First-principles data

When a (100)-oriented surface of tetragonal AsPd8S in P-4, tetragonal is calculated with DFT (r2SCAN) (remark: on (100), with the saddle 0.25 eV below the gas), the barrier to splitting gaseous H2 in r2SCAN is 0 eV.